{"formula": "Rh thermal ALD on Rh(111) with RhH(PF₃)₄ as the precursor and NH₃ as the co-reactant", "case": "doses: 10 Pa for 2 s then 100 Pa for 10 s, with 5 s purges", "xc": "a mean-field microkinetic model on optB88-vdW//rev-vdW-DF2 (worse than guessing on published processes)", "remark": "this model missed its lab check; unlimited, CVD-like growth from an endless supply of gas, with solid Rh2P favoured; the precursor alone deposits more if its residues can form a compound", "net Rh growth per cycle (200 °C) [atoms/nm²]": 49, "net Rh growth per cycle (400 °C) [atoms/nm²]": 0.18}
{"formula": "the gas-phase dissociation ZnEt2(AsH3) → ZnEt2 + AsH3", "xc": "B2GP-PLYP-D3(BJ)//ωB97X-D3(BJ)", "remark": "not checked against measurements", "bond dissociation energy at 0 K [eV]": 0.13}
{"formula": "a free-standing (0001) film of 3 cation layers cut from wurtzite (P63mc) AlN", "case": "2×2 cell, with 3 × (OH⁻ added on the positive face and H⁺ added on the negative face) per 33 Å² cell", "xc": "r2SCAN+rVV10", "remark": "not checked against measurements; sensitive to the arrangement of H; the k-mesh can miss a band edge", "electron affinity (from the bulk band edge, polarization's positive face) [eV]": 0.56, "electron affinity (from the bulk band edge, polarization's negative face) [eV]": -0.28}
{"formula": "rearranged form of bare monoclinic HfO2(001), after replacing 2.8 O per nm² by 2 F each", "case": "reaction O(surface) + F2(g) → 2 F(surface) + 1/2 O2(g), 1.05 nm² cell", "xc": "r2SCAN+rVV10", "remark": "not checked against measurements", "mean reaction energy (from zero up to this coverage) [eV]": -6.03}
{"formula": "silicon-I", "case": "substitutional Mn, charge -2, spin 5/2, about Td symmetry, nucleus: Mn with 4 Si at 2.43 to 2.44 Å, part of the defect and with the most spin", "xc": "DD-PBE0 on HSE06 geometries", "remark": "not checked against measurements", "quadrupole coupling eQVzz/h of ⁵⁵Mn [MHz]": 0.00}
{"formula": "amorphous gallium-zinc oxide (1:2 Ga:Zn)", "case": "O atom (bonded to 2 Ga; 3.88 Å from the defect) at interstitial H (charge -1; as a hydroxyl; nearest metals Zn at 2.5 Å, Zn at 2.7 Å, Zn at 2.8 Å, Ga at 2.9 Å and Ga at 3.0 Å)", "xc": "r2SCAN meta-GGA", "remark": "not checked against measurements; a learned potential made the glass; it may ionize in a larger cell; metals trap two of the electrons, and in HSE06 such forms are almost never as stable as charge +1; without the cell's charged background, about 0.2 eV higher per unit of positive charge; with the core hole its sign may differ", "initial-state O 1s binding-energy shift (relative to its element's mean in the defect-free film) [eV]": -0.88, "initial-state O 1s binding-energy shift (relative to the same atom without the defect) [eV]": 0.01}
{"formula": "CH3NC(CH3)O adsorbed on Ru(10-15)", "xc": "optB88-vdW//rev-vdW-DF2", "remark": "the same calculation in rev-vdW-DF2 missed its lab check", "formation energy (against CH4(g), NH3(g), H2O(g) and H2(g)) [eV]": 0.97}
{"formula": "bare W(110) slab", "case": "reaction [C2H3N3]* + Mo(CO)6 → [C2H3N3]Mo(CO)5* + CO at a full inhibitor layer of 1,2,4-triazole (bound by triazole → C2H3N3*; 2.7 per nm²), 1.48 nm² cell, gas at 10 Pa", "xc": "transition-state theory on optB88-vdW//r2SCAN+rVV10", "remark": "not checked against measurements; with estimated vibrations", "log10 of the net rate per site in s⁻¹, ignoring competing reactions (150 °C)": 4.2, "log10 of the net rate per site in s⁻¹, ignoring competing reactions (250 °C)": 3.9, "log10 of the net rate per site in s⁻¹, ignoring competing reactions (350 °C)": 3.7}
{"formula": "aqueous conversion of [Cu(C5H8NO2)(H2O)] (distorted T-shaped, singlet, ligand bound by 1 amine N and 1 carboxyl O) to [Cu(C5H8NO2)(H2O)2] (seesaw, singlet, ligand bound by 1 amine N and 1 carboxyl O)", "case": "balanced by liquid water; ligand, in any protonation state: L-prolinate", "xc": "LC-ωPBE-D3(BJ)/SMD//B3LYP-D4 with no outer waters", "remark": "not checked against measurements", "standard Gibbs energy change at 25 °C [kJ/mol]": 17.8}
{"formula": "reaction Ni(CH3CH(CH2)CH3)(tmeda)Cl* + H* → Ni(tmeda)Cl* + CH3CH(CH3)CH3* on Al/Ni-terminated NiAl(110)", "case": "tmeda: tetramethylethylenediamine", "xc": "rev-vdW-DF2", "remark": "this method missed its lab check; further bonds break past the saddle", "activation barrier from the separately adsorbed reactants [eV]": 0.86}
{"formula": "HfSi", "sg": "Pnma", "case": "(100) surface, outer planes as cut: Si/Si/Hf/Hf at depths of 0.0/0.6/1.5/2.5 Å, axes: 6.9 × 3.8 × 5.2 Å", "xc": "r2SCAN+rVV10//rev-vdW-DF2", "remark": "not checked against measurements", "surface energy (at mid-range chemical potentials) [J/m2]": 2.39}
{"formula": "SnS-type monolayer SnS", "case": "at -2% strain along the armchair axis with the other axis held, relaxed from a polar start", "xc": "HSE06 on r2SCAN+rVV10 geometries", "remark": "not checked against measurements", "in-plane 2D polarization [pC/m]": 314, "effective charge of a metal atom over its polar displacement [e]": 4.4}
{"formula": "InPtSr", "sg": "Pnma, No. 62", "case": "r2SCAN structure, axes b < a < c", "xc": "r2SCAN+SOC + Boltzmann transport with a constant mean free path", "remark": "the same calculation in r2SCAN missed its lab check; so anisotropic that a polycrystal's value can lie far from the mean", "ordinary weak-field Hall coefficient at 295 K (negative if electron-like) (field along a) [×10⁻¹⁰ m³/C]": 4.40, "ordinary weak-field Hall coefficient at 295 K (negative if electron-like) (field along b) [×10⁻¹⁰ m³/C]": -5.23, "ordinary weak-field Hall coefficient at 295 K (negative if electron-like) (field along c) [×10⁻¹⁰ m³/C]": 3.93, "ordinary weak-field Hall coefficient at 295 K (negative if electron-like) (averaged over directions) [×10⁻¹⁰ m³/C]": 1.03}
{"formula": "gaseous WO2Me", "case": "name: methyldioxotungsten", "xc": "ωB97M-V without VV10//ωB97X-D3(BJ)", "remark": "not checked against measurements", "mean static electronic polarizability [Å³]": 8.78}
{"formula": "gas-phase dissociative ionization e⁻ + Ta(NtBu)H → TaH⁺ + NtBu + 2 e⁻", "xc": "PBE0-D3(BJ)//ωB97X-D3(BJ)", "remark": "not checked against measurements; a ground state's spin is unsure; lacks the spin-orbit correction", "thermochemical threshold energy at 0 K [eV]": 13.17}
{"formula": "bare Cu(111)", "case": "Si atom (bonded to 3 H and N, and to 2 Cu of the surface) of intact adsorbed SiH3(NiPr2), coverage 1.14 per nm²", "xc": "PBEsol ΔSCF on r2SCAN+rVV10 geometries", "remark": "its lab check passed, but had no case like this; at best metastable, as a reacted form is lower", "core-level Si 2p3/2 binding energy (from the Fermi level, calibrated to one measured line) [eV]": 100.44}
{"formula": "the reaction cyclo[CH2CH2CH2CH2CH2]* → cyclo[CH2CH2CH2CH2CH]* + H* on Si-terminated PtSi(011) (axes b < a < c)", "xc": "RPBE//rev-vdW-DF2", "remark": "not checked against measurements", "reaction energy (each species adsorbed separately) [eV]": -0.86}
{"formula": "antipolar orthorhombic (Pbca) ZrO2 with Lu on 18.8% of the cation sites and compensating vacancies on 4.69% of the O sites", "case": "stress-free, one quasi-random Zr26Lu6O61 cell", "xc": "r2SCAN meta-GGA", "remark": "not checked against measurements; a more distorted form of the stress-free antipolar phase is lower", "shortest edge of the pseudocubic cell [Å]": 5.119, "middle edge of the pseudocubic cell [Å]": 5.136, "longest edge of the pseudocubic cell [Å]": 5.253}
{"formula": "clean Mo(110) vs. amorphous SiO₂ with 4.1 OH/nm²", "case": "initial uptake of MoCl5 after the inhibitor hexafluoroacetylacetone (enol) (100 Pa; a full layer wherever it stays), precursor at 10 Pa", "xc": "transition-state theory on r2SCAN+rVV10 (no better than guessing on published processes)", "remark": "this method missed its lab check on sticking probabilities; first steps on ideal surfaces, not a film's selectivity; one patch of a glass that a learned potential made; the limits are for a further step that takes 1 s or no time; the slab has a lower form; this approach missed its lab check on selectivity; uptake on Mo(110) is rough; uptake on SiO2 may be too low", "lower limit of log10 of the uptake rate on Mo(110) over that on SiO2 (400 °C)": -7.3, "lower limit of log10 of the uptake rate on Mo(110) over that on SiO2 (550 °C)": -8.5, "upper limit of log10 of the uptake rate on Mo(110) over that on SiO2 (400 °C)": -4.8, "upper limit of log10 of the uptake rate on Mo(110) over that on SiO2 (550 °C)": -4.0}
{"formula": "Σ75 (7-51)[11-2] symmetric tilt grain boundary in rock-salt HfN", "xc": "r2SCAN meta-GGA", "remark": "not checked against measurements", "work of separation to the crystal's plain, relaxed faces [J/m²]": 3.17, "work of cleaving the perfect crystal on the boundary's planes [J/m²]": 5.05}
{"formula": "HCOO(a) → HCO(a) + O(a) on the Ni(111) facet", "xc": "harmonic transition-state theory on r2SCAN+rVV10//rev-vdW-DF2", "remark": "the same calculation in rev-vdW-DF2 missed its lab check on barriers", "log10 of the forward rate constant in s⁻¹ (200 °C)": 1.6, "log10 of the forward rate constant in s⁻¹ (300 °C)": 3.5, "log10 of the forward rate constant in s⁻¹ (400 °C)": 4.8, "log10 of the backward rate constant in s⁻¹ (300 °C, per site at unit coverages)": 7.5}
{"formula": "a-InGaZnO₄ cooled at a rate of 270 × 10¹² K/s", "case": "O atom (bonded to 1 In, 1 Ga and 1 Zn; 3.41 Å from the defect) at interstitial H (charge +1; as a hydroxyl; nearest metals Ga at 2.4 Å, Zn at 2.4 Å, Zn at 2.6 Å, Zn at 2.9 Å and Zn at 3.2 Å)", "xc": "r2SCAN meta-GGA", "remark": "such values missed their lab check; a learned potential made the glass", "quadrupole coupling C_Q of ¹⁷O [MHz]": 4.60, "field-gradient asymmetry η": 0.44}
{"formula": "(Zn, Ti)-codoped w-AlN with Zn on 16.7% and Ti on 16.7% of cation sites", "case": "(0001) film at -3% biaxial strain, one quasi-random Al32Zn8Ti8N48 cell, single domain", "xc": "r2SCAN+rVV10", "clamped-ion piezoelectric constant e33 [C/m²]": -0.88, "internal-strain part of the piezoelectric constant e33 [C/m²]": 1.75, "clamped-ion elastic constant C33 [GPa]": 480}
{"formula": "reaction Ir(acac)3* → Ir(CH3C(O)CC(CH3)O)(acac)2* + H* on Ir(111) precovered with 5.0 O per nm²", "case": "1.61 nm² cell, acac: acetylacetonate", "xc": "rev-vdW-DF2", "C-H distance in the transition state (breaking bond) [Å]": 1.54, "magnitude of the transition state's imaginary frequency (rigid slab) [cm-1]": 821, "net Bader charge on the adsorbate in the transition state [e]": -0.33, "zero-point correction to the forward barrier [eV]": -0.18}